DFT results

Within DFT-PBEsol, a sheet of Mg2FeO6 (remark: doubtful: the run may have ended in a false, metastable or unconverged electronic or spin state) is found to have an E_vac − E_F of 8.20 eV.
Within optB86b-vdW, Hg3Mg2S4Se in #160 is found to have a m_e* of 0.06 mₑ.